r2SCAN+rVV10 gives Bi2Pb2Pt3La2 (space group P3m1) a net moment of 0.0 μB per atom. r2SCAN0 predicts that Be2MgF6 (space group C2) has a net moment of 0.0 μB per atom. r²SCAN gives KRb2BF6 (space group Fm-3m) a net moment of 0.0 μB per atom. r2SCAN+rVV10 predicts that K3Be2P2F (space group I4/mmm) has a net moment of 0.0 μB per atom. r²SCAN predicts that ordered Hg0.25Zn0.75 (space group R-3m) has a net moment of 0.0 μB per atom. r²SCAN gives PdTcS3O12 (space group R-3) a net moment of 0.0 μB per atom. r2SCAN+U gives MoClF2 (space group P4_2/mnm) a net moment of 0.0 μB per atom. r²SCAN predicts that Ir2Lu7Te2 (space group Imm2) has a net moment of 0.0 μB per atom. r2SCAN+rVV10 gives alabandite (MnS) a net moment of 0.0 μB per atom. r2SCAN+rVV10 predicts that VFeCuO5 (space group C2/c) has a net moment of 0.0 μB per atom. r²SCAN gives Pt2SbSe2 (space group P63/mmc) a net moment of 0.0 μB per atom. GGA-PBE predicts that NaPd2AuSb (space group P4/nmm) has a net moment of 0.0 μB per atom. r2SCAN+D4 gives AsHCl2 (space group P2_12_12_1) a net moment of 0.0 μB per atom. r²SCAN gives CrNiLiF6 (space group P4_2nm) a net moment of 0.1 μB per atom. r2SCAN+rVV10 gives Fe4K2O7 (space group P-31m) a net moment of 0.0 μB per atom. HSE gives MgB2N2 (space group R-3m) a net moment of 0.0 μB per atom. r²SCAN gives TiScRbO4 (space group I-4) a net moment of 0.0 μB per atom. r2SCAN+rVV10 gives ScRb2Cl5 (space group P4/mmm) a net moment of 0.0 μB per atom. r2SCAN+rVV10 predicts that wurtzite-kesterite SnZnCu2S4 has a net moment of 0.0 μB per atom. r²SCAN gives CaP2N4 (space group P2_1) a net moment of 0.0 μB per atom. r2SCAN+rVV10 predicts that Bi4In2CdK2 (space group Cmce) has a net moment of 0.0 μB per atom. GGA-PBE gives LaGeSi (space group Cmcm) a net moment of 0.0 μB per atom. r²SCAN predicts that 9R-MnBaO3 has a net moment of 0.0 μB per atom. r²SCAN gives LiRbSiF6 (space group P-31c) a net moment of 0.0 μB per atom.